compound & system & theory & remark & result \\
\hline
phosphosilicate glass with one P to eight Si (modelled as Si32P4O74) & reaction P=O + H2 → P(H)-OH of one molecule with one P=O bond, at one 1.46 Å bond picked for a low transition state, with the attacked P bonded to 4 O, and the double bond's O to 1 P, before the molecule comes & r2SCAN+rVV10 & the glass is a bond-switching model & atoms-in-molecules (AIM) charge on the P undergoing attack 3.77 e; Bader net atomic charge q(O) of the double-bond oxygen -1.48 e \\
borophosphosilicate glass with three B and two P to 14 Si (modelled as Si28B6P4O75) & reaction P=O + H2 → P(H)-OH of one molecule with one P=O bond, at one 1.46 Å bond picked for a low transition state, with the attacked P bonded to O at 1.46, O at 1.56, O at 1.57 and O at 1.58 Å, and the double bond's O to 1 P, at the transition state & r2SCAN+rVV10 & the glass is a bond-switching model; other bonds change too; the highest of 2 saddles & atoms-in-molecules (AIM) charge on the P undergoing attack 3.77 e; Bader net atomic charge q(O) of the double-bond oxygen -1.41 e; q$_{Bader}$(attacking H of the molecule) -0.57 e; partial charge (Bader) on the transferred H 0.52 e \\